amorphous InGaZnO4 of low density (4.75 g/cm³), Ga atom (bonded to 4 O; 2.72 Å from the defect) at an O vacancy holding one H (charge -1; as H on metal; the missing O was bonded to 2 In and 1 Zn; nearest metals In at 2.1 Å, In at 2.1 Å, Zn at 2.2 Å, Zn at 2.7 Å and Zn at 3.6 Å)
functional: r2SCAN meta-GGA
remark: not checked against measurements; a learned potential made the glass; metals trap two of the electrons, and in HSE06 such forms are almost never as stable as charge +1; without the cell's charged background, about 0.2 eV higher per unit of positive charge; with the core hole its sign may differ
initial-state gallium 1s core-electron binding energy minus its mean value in the film without defects: 0.13 eV
initial-state ΔBE(Ga 1s) vs. the same atom without the defect: -0.30 eV

In-Ga-O in the amorphous phase (In:Ga at. ratio 1:1), Ga atom (bonded to 4 O; 2.29 Å from the defect) at an O vacancy (charge +2; the missing O was bonded to 1 In and 2 Ga; nearest metals In at 2.1 Å, Ga at 2.2 Å, Ga at 2.3 Å, Ga at 2.7 Å and Ga at 3.2 Å)
functional: r2SCAN meta-GGA
remark: not checked against measurements; a learned potential made the glass; includes a lasting rearrangement of the glass; without the cell's charged background, about 0.2 eV higher per unit of positive charge; with the core hole its sign may differ
initial-state gallium 1s core-electron binding energy minus its mean value in the film without defects: 0.34 eV
initial-state ΔBE(Ga 1s) vs. the same atom without the defect: -0.02 eV

amorphous Ga2O3, Ga atom (neighbours O at 1.84, 1.90, 1.91 and 2.00 Å; nearest metal Ga at 2.88 Å; 2.26 Å from the defect) at an O vacancy (charge +2; the missing O was bonded to 3 Ga; nearest metals Ga at 2.3 Å, Ga at 2.4 Å, Ga at 2.7 Å, Ga at 3.0 Å and Ga at 3.3 Å)
functional: r2SCAN meta-GGA
remark: not checked against measurements; a learned potential made the glass; without the cell's charged background, about 0.2 eV higher per unit of positive charge; with the core hole its sign may differ
initial-state gallium 1s core-electron binding energy minus its mean value in the film without defects: 1.20 eV
initial-state ΔBE(Ga 1s) vs. the same atom without the defect: 1.01 eV

amorphous In-Ga oxide (In:Ga = 1:2), Ga atom (bonded to 4 O; 3.92 Å from the defect) at interstitial H (charge -1; as a hydroxyl; nearest metals Ga at 2.5 Å, In at 2.6 Å, Ga at 2.6 Å, In at 2.8 Å and Ga at 2.9 Å)
functional: r2SCAN meta-GGA
remark: not checked against measurements; a learned potential made the glass; metals trap two of the electrons, and in HSE06 such forms are almost never as stable as charge +1; includes a lasting rearrangement of the glass; without the cell's charged background, about 0.2 eV higher per unit of positive charge; with the core hole its sign may differ
initial-state gallium 1s core-electron binding energy minus its mean value in the film without defects: -0.15 eV
initial-state ΔBE(Ga 1s) vs. the same atom without the defect: -0.21 eV

non-crystalline In–Ga–Zn oxide with [In]:[Ga]:[Zn] = 2:3:1, Ga atom (bonded to 4 O; 3.52 Å from the defect) at an O vacancy (charge +2; the missing O was bonded to 1 In and 2 Ga; nearest metals Ga at 2.2 Å, In at 2.3 Å, Ga at 2.4 Å, Ga at 3.4 Å and Zn at 3.5 Å)
functional: r2SCAN meta-GGA
remark: not checked against measurements; a learned potential made the glass; without the cell's charged background, about 0.2 eV higher per unit of positive charge; with the core hole its sign may differ
initial-state gallium 1s core-electron binding energy minus its mean value in the film without defects: -0.12 eV
initial-state ΔBE(Ga 1s) vs. the same atom without the defect: 0.11 eV

Ga-Zn-O in the amorphous phase (Ga:Zn at. ratio 2:1), Ga atom (bonded to 5 O; to 4 O without the defect; 3.70 Å from the defect) at an O vacancy holding one H (charge +1; as H on metal; the missing O was bonded to 3 Ga; nearest metals Ga at 1.8 Å, Ga at 2.0 Å, Ga at 2.3 Å, Ga at 3.3 Å and Zn at 3.4 Å)
functional: r2SCAN meta-GGA
remark: not checked against measurements; a learned potential made the glass; without the cell's charged background, about 0.2 eV higher per unit of positive charge; with the core hole its sign may differ
initial-state gallium 1s core-electron binding energy minus its mean value in the film without defects: -0.05 eV
initial-state ΔBE(Ga 1s) vs. the same atom without the defect: 0.12 eV

Ga-Zn-O in the amorphous phase (Ga:Zn at. ratio 5:1), Ga atom (bonded to 5 O; 3.98 Å from the defect) at an O vacancy holding one H (charge +1; as H on metal; the missing O was bonded to 3 Ga; nearest metals Ga at 2.0 Å, Ga at 2.4 Å, Ga at 2.5 Å, Ga at 3.1 Å and Zn at 3.5 Å)
functional: r2SCAN meta-GGA
remark: not checked against measurements; a learned potential made the glass; without the cell's charged background, about 0.2 eV higher per unit of positive charge; with the core hole its sign may differ
initial-state gallium 1s core-electron binding energy minus its mean value in the film without defects: -0.29 eV
initial-state ΔBE(Ga 1s) vs. the same atom without the defect: -0.09 eV

non-crystalline In–Ga–Zn oxide with [In]:[Ga]:[Zn] = 1:4:1, Ga atom (neighbours O at 1.85, 1.85, 1.89 and 1.89 Å; nearest metal Ga at 2.98 Å; 2.15 Å from the defect) at an O vacancy (charge +2; the missing O was bonded to 1 In and 2 Ga; nearest metals Ga at 1.7 Å, Ga at 2.1 Å, In at 2.8 Å, Zn at 3.0 Å and Ga at 3.4 Å)
functional: r2SCAN meta-GGA
remark: not checked against measurements; a learned potential made the glass; without the cell's charged background, about 0.2 eV higher per unit of positive charge; with the core hole its sign may differ
initial-state gallium 1s core-electron binding energy minus its mean value in the film without defects: 0.69 eV
initial-state ΔBE(Ga 1s) vs. the same atom without the defect: 0.54 eV

amorphous In-Ga-Zn oxide (In:Ga:Zn = 5:1:6), Ga atom (bonded to 4 O; 2.62 Å from the defect) at interstitial H (charge +1; as a hydroxyl; nearest metals Zn at 2.4 Å, Zn at 2.5 Å, In at 2.5 Å, Zn at 2.5 Å and Ga at 2.6 Å)
functional: r2SCAN meta-GGA
remark: not checked against measurements; a learned potential made the glass; without the cell's charged background, about 0.2 eV higher per unit of positive charge; with the core hole its sign may differ
initial-state gallium 1s core-electron binding energy minus its mean value in the film without defects: 0.00 eV
initial-state ΔBE(Ga 1s) vs. the same atom without the defect: 0.15 eV

amorphous Ga-Zn oxide (Ga:Zn = 1:1), Ga atom (neighbours O at 1.83, 1.84, 1.84 and 1.92 Å; nearest metal Zn at 2.74 Å), defect-free, quenched sample 2
functional: r2SCAN meta-GGA
remark: not checked against measurements; a learned potential made the glass
initial-state gallium 1s core-electron binding energy minus its mean value in the film without defects: 0.05 eV

amorphous In-Ga-Zn oxide (In:Ga:Zn = 2:1:3), Ga atom (bonded to 4 O; 3.77 Å from the defect) at interstitial H (charge -1; as H on metal; nearest metals Zn at 1.7 Å, In at 2.0 Å, Zn at 3.0 Å, In at 3.0 Å and Zn at 3.5 Å)
functional: r2SCAN meta-GGA
remark: not checked against measurements; a learned potential made the glass; usually not the lowest form at this charge; without the cell's charged background, about 0.2 eV higher per unit of positive charge; with the core hole its sign may differ
initial-state gallium 1s core-electron binding energy minus its mean value in the film without defects: 0.09 eV
initial-state ΔBE(Ga 1s) vs. the same atom without the defect: -0.06 eV

amorphous In-Ga oxide (In:Ga = 1:5), Ga atom (bonded to 5 O; 3.50 Å from the defect) at interstitial H (charge -1; as H on metal; nearest metals Ga at 1.7 Å, Ga at 1.8 Å, Ga at 2.3 Å, Ga at 2.8 Å and In at 3.3 Å)
functional: r2SCAN meta-GGA
remark: not checked against measurements; a learned potential made the glass; usually not the lowest form at this charge; without the cell's charged background, about 0.2 eV higher per unit of positive charge; with the core hole its sign may differ
initial-state gallium 1s core-electron binding energy minus its mean value in the film without defects: -0.07 eV
initial-state ΔBE(Ga 1s) vs. the same atom without the defect: -0.12 eV